Calculations on Na2 Sn1 (Cmcm) with r2SCAN yield a total magnetic moment per atom of 0.00 Bohr magnetons per atom.
With r2SCAN, we obtain for Ni2 Sc2 Zn1 (Immm) a total magnetic moment per atom of 0.00 Bohr magnetons per atom.
Calculations on Ca1 O8 Sr1 W2 (I-4) with r2SCAN yield a total magnetic moment per atom of 0.00 Bohr magnetons per atom.
Calculations on palmierite-type Sr3V2O8 with r2SCANh yield a total magnetic moment per atom of 0.00 Bohr magnetons per atom.
With LDA, we obtain for shandite Rh3Sn2S2 (R-3m) a total magnetic moment per atom of 0.00 Bohr magnetons per atom.
With r2SCAN, we obtain for In4AsP3 (Amm2) a total magnetic moment per atom of 0.00 Bohr magnetons per atom.
With rev-vdW-DF2, we obtain for F4 K2 Pd1 (C2/m) a total magnetic moment per atom of 0.00 Bohr magnetons per atom.
Calculations on Al1 Ni4 Si3 Y2 (P-4m2) with r2SCAN yield a total magnetic moment per atom of 0.00 Bohr magnetons per atom.
Calculations on O12 P6 V1 (R-3) with r2SCAN yield a total magnetic moment per atom of 0.05 Bohr magnetons per atom.
With r2SCAN0, we obtain for BaSi2O5 (C2/c) a total magnetic moment per atom of 0.00 Bohr magnetons per atom.
Calculations on Fe5Pd7 (P4/mmm) with r2SCAN yield a total magnetic moment per atom of 1.53 Bohr magnetons per atom.
With rev-vdW-DF2, we obtain for Cu2 Hg1 Nd2 (Cmmm) (remark: 4f moments left out) a total magnetic moment per atom of 0.00 Bohr magnetons per atom.
With r2SCAN, we obtain for LaGaTe2 (R-3m) a total magnetic moment per atom of 0.00 Bohr magnetons per atom.
Calculations on Ag1 In1 Te4 Zn2 (I-42m) with r2SCANh yield a total magnetic moment per atom of 0.00 Bohr magnetons per atom.
With r2SCAN, we obtain for Bi12O16(PO4) (I23) a total magnetic moment per atom of 0.00 Bohr magnetons per atom.
Calculations on Ga3 Sb3 Ti10 (Fmm2) with r2SCAN yield a total magnetic moment per atom of 0.00 Bohr magnetons per atom.
With r2SCANh, we obtain for orthorhombic LaInO3 (Pnma) a total magnetic moment per atom of 0.00 Bohr magnetons per atom.
Calculations on Ti3N2 (C2/m) with r2SCAN yield a total magnetic moment per atom of 0.00 Bohr magnetons per atom.
Calculations on Ca1 In4 Y3 (R-3m) with r2SCAN+rVV10 yield a total magnetic moment per atom of 0.00 Bohr magnetons per atom.
With r2SCAN+rVV10, we obtain for Li2 Pd2 Si1 (Fddd) a total magnetic moment per atom of 0.00 Bohr magnetons per atom.
With r2SCAN+rVV10, we obtain for Zn3BeSe4 (I-42m) a total magnetic moment per atom of 0.00 Bohr magnetons per atom.
Calculations on Cd1 Cu2 Se4 Si1 (Pmn21) with HSE06+D3 yield a total magnetic moment per atom of 0.00 Bohr magnetons per atom.
With r2SCAN+U, we obtain for Fe8 O27 Sr12 (P-1) (remark: the magnetic order is undecided) a total magnetic moment per atom of 0.72 Bohr magnetons per atom.
With r2SCAN+rVV10, we obtain for SrRhP (Pnma) a total magnetic moment per atom of 0.00 Bohr magnetons per atom.